Simulation summary

HSE06 on r2SCAN geometries gives an H atom (neighbours In at 1.86 Å (which has 5 O), In at 2.09 Å (4 O); nearest O at 2.53 and 2.59 Å) at interstitial H (charge -1; as H on metal; nearest metals In at 1.9 Å, In at 2.1 Å, Ga at 3.1 Å, Ga at 3.1 Å and Zn at 3.4 Å) in amorphous InGaZnO4 of low density (5.24 g/cm³) (remark: such values missed their lab check, which had only other elements; a learned potential made the glass; usually not the lowest form at this charge) a C_Q (e²qQ/h) of ²H of 0.033 MHz and an asymmetry parameter of the nuclear quadrupole interaction of 0.88.
r2SCAN predicts that an H atom (of a hydroxyl; nearest O at 0.989 and 1.77 Å; its O has Zn at 2.01 Å (which has 4 O), Zn at 2.23 Å (4 O), Zn at 2.32 Å (4 O), In at 2.47 Å (6 O)) at an O vacancy holding two H (charge +2; as one H on metal and a hydroxyl; the missing O was bonded to 2 In and 2 Zn; nearest metals Zn at 1.8 Å, Zn at 2.3 Å, In at 2.5 Å, In at 2.6 Å and Zn at 2.8 Å) in amorphous In-Zn-O with In:Zn = 1:3 (remark: such values missed their lab check, which had only other elements; a learned potential made the glass) has a C_Q (e²qQ/h) of ²H of 0.219 MHz and an asymmetry parameter of the nuclear quadrupole interaction of 0.10.